{"compound": "Hf₄C₂BiAs", "space_group": "P6̄m2", "method": "r2SCAN", "number of 5d electrons per hafnium atom in filled states": 3.0, "number of 2p electrons per carbon atom in filled states": 3.4, "occupied C 2p band center relative to the Fermi level [eV]": -3.66, "number of 6s electrons per bismuth atom in filled states": 1.7, "occupied Bi 6s band center relative to the Fermi level [eV]": -11.81, "number of 6p electrons per bismuth atom in filled states": 3.4}
{"compound": "C₁₆H₁₄N₂NiO₅", "space_group": "P1̄", "method": "r2SCAN+rVV10", "number of 2p electrons per nitrogen atom in filled states": 3.3, "occupied N 2p band center relative to the valence band maximum [eV]": -5.06, "number of 1s electrons per hydrogen atom in filled states": 0.6, "occupied H 1s band center relative to the valence band maximum [eV]": -6.21, "number of 3d electrons per nickel atom in filled states": 8.3, "occupied Ni 3d band center relative to the valence band maximum [eV]": -1.45}
{"compound": "MgNi2O4", "space_group": "I41/a", "method": "r2SCAN+U", "number of 3d electrons per nickel atom in filled states": 8.0, "occupied Ni 3d band center relative to the valence band maximum [eV]": -3.79, "number of 2p electrons per oxygen atom in filled states": 5.1, "occupied O 2p band center relative to the valence band maximum [eV]": -3.72}
{"compound": "Fe₅Co", "space_group": "P4/mmm", "method": "r2SCAN", "number of 3d electrons per iron atom in filled states": 6.8, "occupied Fe 3d band center relative to the Fermi level [eV]": -2.48, "number of 3d electrons per cobalt atom in filled states": 7.8, "occupied Co 3d band center relative to the Fermi level [eV]": -2.58}
{"compound": "TlHgBr₂F", "space_group": "P2₁/m", "method": "r2SCAN+rVV10", "number of 6s electrons per thallium atom in filled states": 1.9, "occupied Tl 6s band center relative to the valence band maximum [eV]": -2.59, "number of 6p electrons per thallium atom in filled states": 0.6, "occupied Tl 6p band center relative to the valence band maximum [eV]": -2.48, "number of 5d electrons per mercury atom in filled states": 10, "occupied Hg 5d band center relative to the valence band maximum [eV]": -5.68}
{"compound": "TaRhPtCu", "space_group": "I4̄m2", "method": "r2SCAN", "number of 5d electrons per tantalum atom in filled states": 3.9, "occupied Ta 5d band center relative to the Fermi level [eV]": -3.38, "number of 4d electrons per rhodium atom in filled states": 8.3, "occupied Rh 4d band center relative to the Fermi level [eV]": -2.90, "number of 5d electrons per platinum atom in filled states": 8.9, "occupied Pt 5d band center relative to the Fermi level [eV]": -4.25}
{"compound": "C₂₄H₂₂CuN₄O₁₀S₂", "space_group": "P1̄", "method": "r2SCAN+rVV10", "number of 2p electrons per carbon atom in filled states": 2.7, "occupied C 2p band center relative to the valence band maximum [eV]": -5.22, "number of 2p electrons per oxygen atom in filled states": 4.9, "occupied O 2p band center relative to the valence band maximum [eV]": -3.78, "number of 3p electrons per sulfur atom in filled states": 1.5, "occupied S 3p band center relative to the valence band maximum [eV]": -7.05}
{"compound": "LaTa₄Ge₂", "space_group": "Cmmm", "method": "r2SCAN", "number of 4s electrons per germanium atom in filled states": 1.3, "occupied Ge 4s band center relative to the Fermi level [eV]": -9.01, "number of 4p electrons per germanium atom in filled states": 3.0, "occupied Ge 4p band center relative to the Fermi level [eV]": -2.94}
{"compound": "Mg₃Ga₈", "space_group": "Immm", "method": "r2SCAN", "number of 4s electrons per gallium atom in filled states": 1.1, "occupied Ga 4s band center relative to the Fermi level [eV]": -7.00, "number of 4p electrons per gallium atom in filled states": 2.5, "occupied Ga 4p band center relative to the Fermi level [eV]": -3.74}
{"compound": "SrCaCu4Ge2", "space_group": "P-6m2", "method": "r2SCAN", "number of 3d electrons per copper atom in filled states": 9.8, "occupied Cu 3d band center relative to the Fermi level [eV]": -3.47, "number of 4s electrons per germanium atom in filled states": 1.6, "occupied Ge 4s band center relative to the Fermi level [eV]": -9.23, "number of 4p electrons per germanium atom in filled states": 3.9, "occupied Ge 4p band center relative to the Fermi level [eV]": -3.20}
{"compound": "BaZnCo₂F₈", "space_group": "P1̄", "method": "r2SCAN+U", "number of 5p electrons per barium atom in filled states": 5.9, "occupied Ba 5p band center relative to the valence band maximum [eV]": -10.38, "number of 3d electrons per zinc atom in filled states": 10, "occupied Zn 3d band center relative to the valence band maximum [eV]": -4.00, "number of 3d electrons per cobalt atom in filled states": 7.1, "occupied Co 3d band center relative to the valence band maximum [eV]": -2.21}
{"compound": "Rb₂CuCl₅", "space_group": "I4mm", "method": "r2SCAN+rVV10", "number of 4p electrons per rubidium atom in filled states": 6.0, "occupied Rb 4p band center relative to the valence band maximum [eV]": -9.20, "number of 3d electrons per copper atom in filled states": 9.3, "occupied Cu 3d band center relative to the valence band maximum [eV]": -2.93, "number of 3p electrons per chlorine atom in filled states": 5.5, "occupied Cl 3p band center relative to the valence band maximum [eV]": -2.08}
{"compound": "ordered K₀.₂₅Na₀.₇₅Br", "space_group": "Cmmm", "method": "r2SCAN+rVV10", "number of 3p electrons per potassium atom in filled states": 6.0, "occupied K 3p band center relative to the valence band maximum [eV]": -11.33, "number of 4p electrons per bromine atom in filled states": 5.8, "occupied Br 4p band center relative to the valence band maximum [eV]": -0.79}
{"compound": "Sr₆PN₂Cl₃", "space_group": "C2/m", "method": "r2SCAN+rVV10", "number of 3p electrons per phosphorus atom in filled states": 5.0, "occupied P 3p band center relative to the valence band maximum [eV]": -0.56, "number of 2p electrons per nitrogen atom in filled states": 4.9, "occupied N 2p band center relative to the valence band maximum [eV]": -0.47, "number of 3p electrons per chlorine atom in filled states": 5.7, "occupied Cl 3p band center relative to the valence band maximum [eV]": -4.99}
{"compound": "Nb₆FeNi", "space_group": "Pm3̄", "method": "r2SCAN", "number of 4d electrons per niobium atom in filled states": 4.3, "occupied Nb 4d band center relative to the Fermi level [eV]": -2.09, "number of 3d electrons per iron atom in filled states": 6.6, "occupied Fe 3d band center relative to the Fermi level [eV]": -2.47, "number of 3d electrons per nickel atom in filled states": 8.7, "occupied Ni 3d band center relative to the Fermi level [eV]": -2.21}
{"compound": "C₂H₂₀GaNO₁₄S₂", "space_group": "P2₁", "method": "r2SCAN+rVV10", "number of 4p electrons per gallium atom in filled states": 0.8, "occupied Ga 4p band center relative to the valence band maximum [eV]": -5.18, "number of 2p electrons per carbon atom in filled states": 3.2, "occupied C 2p band center relative to the valence band maximum [eV]": -4.03, "number of 2p electrons per oxygen atom in filled states": 4.9, "occupied O 2p band center relative to the valence band maximum [eV]": -3.36}
{"compound": "HfTaNb₃", "space_group": "Cmcm", "method": "r2SCAN", "number of 5d electrons per hafnium atom in filled states": 3.0, "occupied Hf 5d band center relative to the Fermi level [eV]": -1.58, "number of 5d electrons per tantalum atom in filled states": 3.9, "occupied Ta 5d band center relative to the Fermi level [eV]": -1.69, "number of 4d electrons per niobium atom in filled states": 4.3, "occupied Nb 4d band center relative to the Fermi level [eV]": -1.58}
{"compound": "Y5ScIn3", "space_group": "P-62m", "method": "r2SCAN", "number of 4d electrons per yttrium atom in filled states": 2.0, "occupied Y 4d band center relative to the Fermi level [eV]": -1.44, "number of 3d electrons per scandium atom in filled states": 1.7, "occupied Sc 3d band center relative to the Fermi level [eV]": -0.92, "number of 5s electrons per indium atom in filled states": 1.2, "occupied In 5s band center relative to the Fermi level [eV]": -5.69}
{"compound": "Sr₂YPt₄In₃", "space_group": "P4̄m2", "method": "r2SCAN", "number of 4d electrons per yttrium atom in filled states": 2.0, "occupied Y 4d band center relative to the Fermi level [eV]": -2.68, "number of 5d electrons per platinum atom in filled states": 9.2, "occupied Pt 5d band center relative to the Fermi level [eV]": -3.12, "number of 5s electrons per indium atom in filled states": 1.3, "occupied In 5s band center relative to the Fermi level [eV]": -5.90}
{"compound": "Bi₁₄O₂₀(SeO₄)", "space_group": "P1", "method": "r2SCAN", "number of 2p electrons per oxygen atom in filled states": 5.0, "occupied O 2p band center relative to the valence band maximum [eV]": -2.37}
{"compound": "Mg₄Pd₂InGa", "space_group": "P6̄m2", "method": "r2SCAN", "number of 4d electrons per palladium atom in filled states": 9.5, "occupied Pd 4d band center relative to the Fermi level [eV]": -3.44, "number of 5s electrons per indium atom in filled states": 1.4, "occupied In 5s band center relative to the Fermi level [eV]": -5.85, "number of 5p electrons per indium atom in filled states": 3.0, "occupied In 5p band center relative to the Fermi level [eV]": -2.63}
{"compound": "Zr₂Ir₃Ga₉", "space_group": "Cmcm", "method": "r2SCAN", "number of 4p electrons per gallium atom in filled states": 2.1, "occupied Ga 4p band center relative to the Fermi level [eV]": -4.78}
{"compound": "Na₂PbUO₆", "space_group": "R3", "method": "r2SCAN", "number of 6s electrons per lead atom in filled states": 1.0, "occupied Pb 6s band center relative to the valence band maximum [eV]": -6.87, "number of 6p electrons per lead atom in filled states": 0.9, "occupied Pb 6p band center relative to the valence band maximum [eV]": -3.53, "number of 6d electrons per uranium atom in filled states": 1.7, "occupied U 6d band center relative to the valence band maximum [eV]": -3.05}
{"compound": "La5SiBi2", "space_group": "Pnma", "method": "r2SCAN+rVV10", "number of 6s electrons per bismuth atom in filled states": 1.6, "occupied Bi 6s band center relative to the Fermi level [eV]": -10.89, "number of 6p electrons per bismuth atom in filled states": 3.6, "occupied Bi 6p band center relative to the Fermi level [eV]": -2.49}
{"compound": "Rb2KUF6", "space_group": "P21/c", "method": "r2SCAN+U", "number of 4p electrons per rubidium atom in filled states": 6.0, "occupied Rb 4p band center relative to the valence band maximum [eV]": -12.85, "number of 3p electrons per potassium atom in filled states": 6.0, "occupied K 3p band center relative to the valence band maximum [eV]": -15.00, "number of 6d electrons per uranium atom in filled states": 0.9, "occupied U 6d band center relative to the valence band maximum [eV]": -7.04}
{"compound": "CaPt₄Si₁₂", "space_group": "Im3̄", "method": "r2SCAN", "number of 5d electrons per platinum atom in filled states": 8.9, "occupied Pt 5d band center relative to the Fermi level [eV]": -4.30, "number of 3p electrons per silicon atom in filled states": 2.7, "occupied Si 3p band center relative to the Fermi level [eV]": -3.47}
{"compound": "Gd6BCl12", "space_group": "R-3", "method": "r2SCAN+rVV10", "number of 3p electrons per chlorine atom in filled states": 5.4, "occupied Cl 3p band center relative to the valence band maximum [eV]": -5.22}
{"compound": "Sr₂Tc₂Si₂C", "space_group": "C2/m", "method": "r2SCAN", "number of 4d electrons per technetium atom in filled states": 6.3, "occupied Tc 4d band center relative to the Fermi level [eV]": -2.54, "number of 3p electrons per silicon atom in filled states": 3.2, "occupied Si 3p band center relative to the Fermi level [eV]": -2.58, "number of 2p electrons per carbon atom in filled states": 3.2, "occupied C 2p band center relative to the Fermi level [eV]": -3.45}
{"compound": "Cs₂PaCl₇", "space_group": "C2/c", "method": "r2SCAN+rVV10", "number of 5p electrons per cesium atom in filled states": 6.0, "occupied Cs 5p band center relative to the valence band maximum [eV]": -6.15, "number of 6d electrons per protactinium atom in filled states": 2.5, "number of 5f electrons per protactinium atom in filled states": 1.5, "occupied Pa 5f band center relative to the valence band maximum [eV]": -1.41, "number of 3p electrons per chlorine atom in filled states": 5.4}
{"compound": "NbMnGa", "space_group": "Imma", "method": "r2SCAN", "number of 4p electrons per gallium atom in filled states": 2.5, "occupied Ga 4p band center relative to the Fermi level [eV]": -3.60}
{"compound": "Ca3Au9Si2", "space_group": "Pnnm", "method": "r2SCAN", "number of 5d electrons per gold atom in filled states": 9.7, "occupied Au 5d band center relative to the Fermi level [eV]": -4.86, "number of 3p electrons per silicon atom in filled states": 3.4, "occupied Si 3p band center relative to the Fermi level [eV]": -3.85}
{"compound": "NbAsPCl₁₃", "space_group": "Cmc2₁", "method": "r2SCAN+rVV10", "number of 4d electrons per niobium atom in filled states": 3.4, "number of 4s electrons per arsenic atom in filled states": 1.8, "occupied As 4s band center relative to the valence band maximum [eV]": -8.97, "number of 4p electrons per arsenic atom in filled states": 2.3, "number of 3p electrons per phosphorus atom in filled states": 2.5, "number of 3p electrons per chlorine atom in filled states": 5.3}